Simulation summary

| formula | symmetry | theory | result |
|---|---|---|---|
| orthorhombic AlCo2Hf2 | Immm, no. 71 | r2SCAN+SOC | orbital moments (spins along c, Co) 0.025 μB |
| orthorhombic BrI2V | Amm2, no. 38 | r2SCAN+SOC | orbital moments (spins along [0.02 1 −0.01], V) -0.012 μB; orbital moments (spins along [1 −0.01 0], V) -0.010 μB |